cubic Ir2MnZr (Fm-3m) was studied in PBEsol, where its ρ equals 14.08 g cm⁻³ and its total DOS at the Fermi energy equals 0.20 per eV per atom.

Within r2SCAN+rVV10, orthorhombic K2CuCl3 (potassium trichlorocuprate(I)) (Pnma) is found to have a ρ of 2.75 g cm⁻³, an E_compound − E_competing phases of 0 meV atom⁻¹ and a cohesive energy of 3.39 eV per atom.

Pb2ZnTeO6 (C2/m) was studied in r2SCAN, where its ρ equals 9.07 g cm⁻³, its E_compound − E_competing phases equals 33 meV atom⁻¹ and its cohesive energy equals 3.94 eV per atom.

Within r2SCAN+rVV10, monoclinic Rb2S5Tl8 (C2/m) is found to have a ρ of 6.88 g cm⁻³, an E_compound − E_competing phases of 29 meV atom⁻¹ and a cohesive energy of 2.97 eV per atom.

FeMoO4 (I41md) was studied in PBE+U, where its ρ equals 5.32 g cm⁻³. In experiments on FeMoO4 (β (MnMoO4 type, monoclinic), C2/m), the density is 4.368 g/cm³ (X-ray density).

Within PBE, GdV2B6 (Immm) is found to have a ρ of 6.17 g cm⁻³, an E_compound − E_competing phases of 30 meV atom⁻¹, a cohesive energy of 6.46 eV per atom and a total DOS at the Fermi energy of 0.41 per eV per atom.

monoclinic Ag2HgS2 (P2_1/c) was studied in r2SCAN+rVV10, where its ρ equals 6.95 g cm⁻³, its E_compound − E_competing phases equals 52 meV atom⁻¹ and its cohesive energy equals 2.76 eV per atom. When Ag2HgS2 (P21/c) is measured, the density is 7.85 g/cm³ (imiterite).

Within r2SCAN+U, TiF4 (I4/mmm) is found to have a ρ of 3.36 g cm⁻³. Experiment gives TiF4 (Pnma) a density of 2.798 g/cm³ (293.7 K).

HfAuAl (F-43m) was studied in r2SCAN+rVV10, where its ρ equals 11.04 g cm⁻³, its E_compound − E_competing phases equals 37 meV atom⁻¹ and its cohesive energy equals 5.32 eV per atom.

MgZnSi2P4 (Pc) was studied in r2SCAN, where its ρ equals 2.81 g cm⁻³, its E_compound − E_competing phases equals 16 meV atom⁻¹ and its cohesive energy equals 3.71 eV per atom.

orthorhombic Bi2S3Se2Sn2 (Pnma) was studied in r2SCAN+rVV10, where its ρ equals 6.11 g cm⁻³, its E_compound − E_competing phases equals 47 meV atom⁻¹ and its cohesive energy equals 3.39 eV per atom.

hexagonal Cu2LaZn3 (P6/mmm) was studied in r2SCAN, where its ρ equals 7.61 g cm⁻³, its E_compound − E_competing phases equals -37 meV atom⁻¹, its cohesive energy equals 3.00 eV per atom and its total DOS at the Fermi energy equals 0.47 per eV per atom.

cubic K3SbSe3 (P2_13) was studied in r2SCAN+rVV10, where its ρ equals 3.45 g cm⁻³, its E_compound − E_competing phases equals -93 meV atom⁻¹ and its cohesive energy equals 3.08 eV per atom.

Within r2SCAN+rVV10, orthorhombic GeRb2Sb4Zn3 (C222) is found to have a ρ of 5.26 g cm⁻³, an E_compound − E_competing phases of 50 meV atom⁻¹, a cohesive energy of 2.46 eV per atom and a total DOS at the Fermi energy of 0.32 per eV per atom.

Within r2SCAN+U, rhombohedral CoFe3O6 (R3) is found to have a ρ of 5.48 g cm⁻³ and an E_compound − E_competing phases of 42 meV atom⁻¹.

Within r2SCAN+rVV10, Be2Cl3F (P-31m) is found to have a ρ of 2.07 g cm⁻³ and a cohesive energy of 4.24 eV per atom.